Computed values

Q: What does DFT-PBEsol give for L21 MnCu2Al (remark: without LO-TO splitting)?
A: The ω_max(Γ) is 291 cm^-1.